DFT results

Ba₂Ti₅O₇N₂ [Fmm2, No. 42] | DFT-r2SCAN | shear modulus 93 GPa | Young's modulus 234 GPa